rutile SnO2 (space group P42/mnm), Zn on Sn's site next to interstitial H, in its lowest form at each charge by DD-r²SCAN (remark: not checked against measurements) => lowest principal value of the force dipole tensor at defect charge q = -1, Fermi level at the top of the valence band (positive when it dilates the crystal) 0.6 eV, median eigenvalue of Pij for q = -1 and EF = Ev (positive = lattice expansion) 3.9 eV, maximum eigenvalue of the elastic dipole tensor Pij for q = -1 and EF = E_VBM (positive = expansive) 6.8 eV
monoclinic HfO2 (space group P21/c), Sc on Hf's site next to Sc on Hf's site, in its lowest form at each charge by DD-r²SCAN (remark: not checked against measurements) => algebraically smallest eigenvalue of Pij, the elastic dipole tensor, in the 0 charge state (positive if the crystal expands) -4.0 eV, intermediate eigenvalue of the elastic dipole tensor in charge state 0 (positive for lattice expansion) 0.3 eV, largest principal value of the elastic dipole tensor in charge state 0 (positive for lattice expansion) 5.4 eV
alpha-Al2O3, lanthanum–silicon complex (La(Al)–Si(Al)), in its lowest form at each charge by hybrid DFT (HSE06) (remark: not checked against measurements) => lowest principal value of the force dipole tensor at defect charge q = -1, Fermi level at the top of the valence band (positive when it dilates the crystal) 30.0 eV, median eigenvalue of Pij for q = -1 and EF = Ev (positive = lattice expansion) 50.8 eV, maximum eigenvalue of the elastic dipole tensor Pij for q = -1 and EF = E_VBM (positive = expansive) 57.4 eV
alpha-quartz SiO2, sulfur–hydrogen complex (S(O)–H(i)), in its lowest form at each charge by DFT (r2SCAN) (remark: not checked against measurements) => lowest principal value of the force dipole tensor at defect charge q = -1, Fermi level at the top of the valence band (positive when it dilates the crystal) 6.3 eV, median eigenvalue of Pij for q = -1 and EF = Ev (positive = lattice expansion) 8.3 eV, maximum eigenvalue of the elastic dipole tensor Pij for q = -1 and EF = E_VBM (positive = expansive) 11.2 eV